W2S3Se (P3m1), neutral W-on-Se antisite, 24-atom cell / rev-vdW-DF2 / net spin magnetization integrated over the cell: 1.998 μ_B / highest spin moment of any atom: 1.236 μ_B
monoclinic LaYNb$_{2}$O$_{8}$ (C2, #5), point defect Zr$_\text{Nb}$ (site 2 of 2), 25% Zr doping / r²SCAN / net spin magnetization integrated over the cell: 1 μ_B / highest spin moment of any atom: 0.239 μ_B
trigonal LaY$_{3}$O$_{6}$ (P3m1, #156), point defect Zr$_\text{Y}$ (site 1 of 3), 1 of 12 replaced / r2SCAN+D3(BJ)-ATM (remark: doubtful) / net spin magnetization integrated over the cell: 1 μ_B
tetragonal ordered ZnS$_{0.5}$Se$_{0.5}$ (P-4m2, #115), point defect V$_\text{Zn}$ (q = 0), 32-atom host supercell / GGA-PBEsol (remark: doubtful: the moment doesn't fit the electron count, so bands are partly filled on this k-mesh) / net spin magnetization integrated over the cell: 0.877 μ_B / highest spin moment of any atom: 0.132 μ_B
ZrTiS4 (P-3m1), neutral Zr vacancy, 24-atom cell / PBE+D3(BJ) (remark: doubtful: the moment doesn't fit the electron count, so bands are partly filled on this k-mesh) / net spin magnetization integrated over the cell: 2.14 μ_B / highest spin moment of any atom: 0.197 μ_B
tetragonal Li$_{2}$KAgF$_{4}$ (I-4, #82), point defect Hg$_\text{K}$, 1 of 4 replaced / r²SCAN / net spin magnetization integrated over the cell: 1 μ_B / highest spin moment of any atom: 0.314 μ_B
orthorhombic LiAuO (Cmme, #67), point defect V$_\text{Li}$ (q = 0), 24-atom host supercell / GGA-PBE (remark: doubtful) / net spin magnetization integrated over the cell: 0.013 μ_B / highest spin moment of any atom: 0.002 μ_B
cubic ordered Ta$_{0.5}$Nb$_{0.5}$Co$_{2}$ (F-43m, #216), point defect V$_\text{Ta}$ (q = 0), 24-atom host supercell / GGA-PBEsol (remark: doubtful) / net spin magnetization integrated over the cell: 0.031 μ_B
trigonal Ga$_{6}$P$_{3}$As$_{2}$Sb (P3m1, #156), point defect V$_\text{Ga}$ (q = 0) (next to 1 As and 3 P), 36-atom host supercell / r²SCAN (remark: doubtful: the moment doesn't fit the electron count, so bands are partly filled on this k-mesh) / net spin magnetization integrated over the cell: 0.556 μ_B / highest spin moment of any atom: 0.084 μ_B
ZnSiN2 (P3m1), In substituting for Si, under -0.75% of biaxial strain in the (0001) plane (on the ordered crystal's own axes), 11.1% In / GGA-PBEsol (remark: doubtful) / net spin magnetization integrated over the cell: 0.325 μ_B / highest spin moment of any atom: 0.044 μ_B
trigonal HfSnSSe$_{3}$ (P3m1, #156), point defect N$_\text{S}$, 1 of 4 replaced / PBE+D3(BJ) (remark: doubtful) / net spin magnetization integrated over the cell: 0.441 μ_B / highest spin moment of any atom: 0.094 μ_B
tetragonal Na$_{4}$Li$_{2}$MnCl$_{8}$ (I4/mmm, #139), point defect Br$_\text{Cl}$ (next to 2 Li and 4 Na), 1 of 16 replaced / r²SCAN / net spin magnetization integrated over the cell: 10 μ_B / highest spin moment of any atom: 4.455 μ_B
Ge3Si3N8 (P-6), In substituting for Si, 1 in 6 / PBE+D3(BJ) (remark: doubtful: the moment doesn't fit the electron count, so bands are partly filled on this k-mesh) / net spin magnetization integrated over the cell: 0.852 μ_B / highest spin moment of any atom: 0.127 μ_B
orthorhombic NiTiTa$_{2}$O$_{8}$ (Imm2, #44), point defect Mo$_\text{Ta}$ (site 2 of 2), 1 of 6 replaced / vdW-DF-C09 / net spin magnetization integrated over the cell: 5 μ_B / highest spin moment of any atom: 1.518 μ_B
beta-Si3N4 (P63/m), neutral Si vacancy, 28-atom cell / RPBE / net spin magnetization integrated over the cell: 3.985 μ_B / highest spin moment of any atom: 0.918 μ_B
YScGaN3 (P3m1), C substituting for N (next to 3 Ga and 3 Sc), 1 in 12 / LDA (remark: doubtful: the moment doesn't fit the electron count, so bands are partly filled on this k-mesh) / net spin magnetization integrated over the cell: 0.708 μ_B / highest spin moment of any atom: 0.271 μ_B